At the r²SCAN level, the (11-20) surface plane of hexagonal TiAgIn (No. 194) (9.3 Å film) shows a surface energy of 1.19 J/m2.
According to GGA-PBEsol, the (110) surface plane of tetragonal Y2ZnAl (No. 123) (7.5 Å film) has a surface energy of 1.23 J/m2.